{"compound": "cation-codoped polar orthorhombic ZrO2 containing Gd (3.12% of cation sites) and Ta (3.12% of cation sites)", "system": "zero external stress, single Zr30GdTaO64 SQS cell, concerted ferroelectric switching via tetragonal geometry", "method": "HSE06 on r2SCAN+rVV10 geometries", "remark": "not checked against measurements", "ferroelectric switching barrier [meV per formula unit]": 37.4}